Simulation summary

Formula	Symmetry	System	Theory	Remark	Result
Mo5Si3	I4/mcm	W5Si3 structure, under uniaxial tensile stress along [100]	RPBE	-	tensile Cauchy stress σ at a strain of 15% 22.3 GPa; tensile Cauchy stress σ at a strain of 17.5% 22.7 GPa; tensile Cauchy stress σ at a strain of 20% 22.7 GPa; tensile Cauchy stress σ at a strain of 22.5% 22.1 GPa
gaseous C2F5Br	-	name: bromopentafluoroethane	binary-encounter-Bethe (BEB) theory on G0W0 levels//ωB97X-D3(BJ)	this method missed its lab check	maximum total electron-impact ionization cross section 12.1 Å²
monoclinic ZrO2(-111) with a bridging hydroxyl coverage of 4.5 OH/nm²	-	reaction O-Zr(C5H5)(NMe2)2* + O3 → O-Zr(C5H5)(NMe2)(NMeCH2-OOOH)* (oxidant's insertion; following O-H* + ZrCp(NMe2)3 → O-Zr(C5H5)(NMe2)2* + HNMe2; the grafted Zr is bonded to two O of the surface), 1.33 nm² supercell	transition-state theory on rev-vdW-DF2//r²SCAN+rVV10	not checked against measurements; a barrierless path may exist; a lower path may exist; a spin crossing wasn't calculated; an electron probably moves on adsorption; one determinant describes ozone poorly; other bonds change too; the surface has already gained unpaired spins	log k (base 10, s⁻¹) referenced to the adsorbed state, T = 100 °C 3.5; log k (base 10, s⁻¹) referenced to the adsorbed state, T = 200 °C 5.5; log k (base 10, s⁻¹) referenced to the adsorbed state, T = 300 °C 6.8; log k (base 10, s⁻¹) referenced to the adsorbed state, T = 400 °C 7.7
4H-CSi	-	complex formed by phosphorus substituting for carbon and vanadium substituting for silicon, 4H polytype, charge +1, spin 1/2, on the quasi-cubic site of C and the quasi-cubic site of Si, about Cs symmetry, nucleus: Si with 4 C at 1.86 to 1.93 Å, 2.69 Å from the atom with the most spin, mean of 2 alike	PBEsol on HSE06 geometries	the isotropic part lacks core polarization	A_iso(²⁹Si) -34.2 MHz; anisotropic ²⁹Si hyperfine constant b (A∥ = a + 2b) -1.16 MHz
6-fold site of α-AlF3(01-12)	-	reaction Al* + 3 F* + 2 CF3COOH(g) → Al vacancy + AlF(CF3COO)2(g) + 2 HF(g) at a top Al atom (originally bonded to 6 F), 1.92 nm² supercell	r²SCAN+rVV10	this method missed its lab check on which materials etch	overall reaction energy per removed atom 5.67 eV
polar orthorhombic (Pca21) HfO2 with Gd on 12.5% of the cation sites and compensating vacancies on 3.12% of the O sites	-	(111) film at 0% biaxial strain, one quasi-random Hf28Gd4O62 cell	r²SCAN+rVV10	not checked against measurements	mean static dielectric constant at fixed strain 22.2; εzz^S (static, z along the film normal) 21.6; ⟨ε∞⟩ 4.62; static dielectric constant along the long a axis at fixed strain 19.4; constant-strain static dielectric constant, b-axis component 22.6; static dielectric constant along the polar c axis at fixed strain 24.6
aqueous conversion of [Mn(C2H3O2)(OH)(H2O)4] (distorted octahedral, sextet, ligand bound by 1 carboxyl O) to [Mn(C2H3O2)(OH)(H2O)3] (trigonal bipyramidal, sextet, ligand bound by 1 carboxyl O)	-	balanced by liquid water; ligand, in any protonation state: acetate	PBE0-D3(BJ)/SMD//B3LYP-D4 with no outer waters	not checked against measurements	standard-state Gibbs free energy change (25 °C) -12.9 kJ/mol
Rh	Fm-3m	[1-10] step on the (110) surface, obtained from the unreconstructed stepped (3 3 -1) surface with single-layer steps and 5.7 Å terraces	RPBE on rescaled PBEsol geometries	the same calculation in r2SCAN+rVV10 missed its lab check; not converged with the slab's thickness or the k-mesh	step energy per repeat unit along the edge -1 meV; step formation energy β per unit length -0.4 meV/Å
α-cristobalite SiO2(101) with 4.9 single silanols per nm²	-	C atom (in C7H9O3Ru; bonded to 2 H and 2 C) of the adsorbed product of the step O-Ru(EtCp)* + O3 → O-Ru(EtCpO3)* (earlier: Ru(EtCp)(dmpd) binds at O-H and loses dmpd as Hdmpd; dmpd = 2,4-dimethylpentadienyl), coverage 0.61 per nm²	HSE06 ΔSCF on r²SCAN+rVV10 geometries	its lab check passed, but had no case like this; the product may have lower forms	C 1s binding energy (referenced to the vacuum level of the adsorbate-free surface, calibrated to one measured line) 290.44 eV
In in place of Si near the interface of amorphous SiO2 atop amorphous InGaZnO4 in model 2	-	d = 5.7 Å from interface 1 into a-SiO2, local coordination 4 × O	HISS	one site in one model; involves a charge at which the stack's own anions bond to each other; the same calculation in HSE06 missed its lab check	effective electron correlation energy, U_eff, of the defect in charge state 0 0.54 eV
Sn(NMe2)4 adsorbed on Si(100)-(2×1), with one F on each dimer atom	-	adsorbed without dissociation, 0.85/nm²	r²SCAN+rVV10	at best metastable, as a reacted form is lower in r2SCAN+rVV10	E_def,surf 2.08 eV; deformation energy of the adsorbate 0.72 eV; interaction energy of the deformed adsorbate and surface -3.91 eV; nonlocal dispersion contribution to the adsorption energy -0.80 eV
bare α-Al2O3(1-102)	-	etch step (*F)2(*O)(*OH)2AlF → the surface without it + AlF3(g) (AlF3 leaving; once the site has reacted with 3 HF), 1.22 nm² cell	RPBE//r²SCAN+rVV10	not checked against measurements; other bonds change too	reaction energy ΔE with the products at infinite separation 2.57 eV; E_des of the gaseous product 2.37 eV
amorphous In-Ga oxide (In:Ga = 1:2)	-	O atom (bonded to 3 In and 1 Ga; 3.09 Å from the defect) at an O vacancy (charge 0; the missing O was bonded to 1 In and 2 Ga; nearest metals Ga at 1.7 Å, In at 1.8 Å, Ga at 2.4 Å, Ga at 3.4 Å and Ga at 3.4 Å)	HSE06 on r²SCAN geometries	such values missed their lab check; a learned potential made the glass; it may ionize in a larger cell	¹⁷O quadrupole coupling C_Q (eQV_zz/h) -3.07 MHz
the reaction Si2H6* → SiH3SiH2* + H* on Mo(321) precovered with 10.8 F per nm²	-	1.11 nm² cell	rev-vdW-DF2	the saddle is mainly another motion than the bond's breaking	dTS(Si-H), breaking bond 2.11 Å; magnitude of the TS imaginary frequency with the slab atoms held fixed 333 cm^-1; net QTAIM charge on the adsorbate in the transition state -0.60 e; change in forward activation energy on including zero-point energy -0.07 eV
ferroelectric orthorhombic HfO2	-	complex formed by carbon substituting for oxygen and lanthanum substituting for hafnium (C_O–La_Hf), q = +1, 4-coordinate O site, point group C1	HSE06 at r²SCAN's lattice	-	average distance between the defect C atom and 2 neighboring O atoms 1.484 Å
bare InAs(110)	-	N atom (in H3N2; bonded to H and N, and to In of the surface) of the adsorbed product of the step N2H4 → NHNH2* + H* (N2H4 dissociates at a bond to H), coverage 0.64 per nm²	r²SCAN ΔSCF on r²SCAN+rVV10 geometries	not checked against measurements; the product may have lower forms	N 1s core-level shift with respect to N bound to 2 H and another N in gaseous N2H4 -3.45 eV; initial-state contribution to the N 1s core-level shift relative to N bonded to 2 H and N in gas-phase N2H4 0.05 eV; ΔBE_final-state(N 1s) vs. N bonded to 2 H and N in N2H4(g) -3.50 eV
one HCl molecule on suspended single-layer hexagonal BN containing an 16-atom vacancy of four rings fused as in pyrene, with 10 edge atoms each passivated by a single H	-	side-asymmetric relaxed defect, upper side defined by convention	HSE06-D3(BJ) on r²SCAN+rVV10 geometries	r2SCAN+rVV10 missed its lab check on the few such cases measured	ΔE_ads for physisorption on the top side, negative when bound -0.241 eV
elementary step HCHO* → CH2* + O* on Cl-covered Ir(111) with 7.8 preadsorbed Cl atoms per nm²	-	supercell area of 1.03 nm²	harmonic transition-state theory on optB88-vdW//rev-vdW-DF2	the same calculation in rev-vdW-DF2 missed its lab check on clean surfaces' barriers; the barrier may be too high, as the path starts above the reactants' lowest state; the search may have missed a lower arrangement of the layer; a lower path, on which other bonds change too, may exist	log10 of the reactive sticking coefficient at 300 °C, neglecting site blocking by the layer -20.6
uncoated rutile-phase SnO2(110)	-	ordered monolayer of the carboxylic acid C8H8O2 (R-COOH → RCOO* + H*, R = benzyl, H* on a surface anion), 2.33 molecules/nm², 1 per cell	rev-vdW-DF2	this kind of calculation missed its lab check; sensitive to the slab's thickness; such changes were mostly too negative	Φ_coated − Φ_uncoated (step in E_vac at zero band bending) -2.20 eV
O in a subsurface interstitial site of TiN(100)	-	1.4 × 10¹⁴ O atoms/cm², most stable position in the 2.15–4.3 Å depth range	rev-vdW-DF2	-	maximum host-atom displacement Δr_max 0.42 Å; energy cost of distorting the host lattice 2.88 eV
Mn on W's site beside O on Se's site in free-standing monolayer 2H-WSe2	-	-	DFT-HSE06	-	lowest-energy charge state for a mid-gap Fermi level 0.00 e; maximum stable charge state 0.00 e; stable charge state, min. -1 e
zinc-blende GaP	F-43m	vacancy of Ga next to interstitial H, charge -1, spin 1/2, about Cs symmetry	DD-PBE0 on HSE06 geometries	-	total spin population on the Ga atoms 0.09 electrons; total spin population on the H atoms 0.02 electrons; total spin population on the P atoms 0.89 electrons
gaseous Bi(OtBu)3	-	name: tris(tert-butoxo)bismuth	G0W0@ωB97X-D3(BJ)//ωB97X-D3(BJ)	not checked against measurements	binding energy of the occupied level numbered 20 from the HOMO, degenerate sets counted once 19.6 eV; binding energy of the occupied level numbered 21 from the HOMO, degenerate sets counted once 22.0 eV; binding energy of the occupied level numbered 22 from the HOMO, degenerate sets counted once 22.4 eV; binding energy of the occupied level numbered 23 from the HOMO, degenerate sets counted once 24.5 eV; binding energy of the occupied level numbered 24 from the HOMO, degenerate sets counted once 29.4 eV; binding energy of the occupied level numbered 25 from the HOMO, degenerate sets counted once 29.9 eV
HCl adsorbed on the Ru(0001) surface precovered with 5.9 × 10^14 Cl atoms/cm²	-	supercell area of 1.02 nm²	rev-vdW-DF2	-	q_ads (Bader) 0.05 e; work function shift upon adsorption -0.17 eV; ω_max of the adsorbate (harmonic) 2294 cm^-1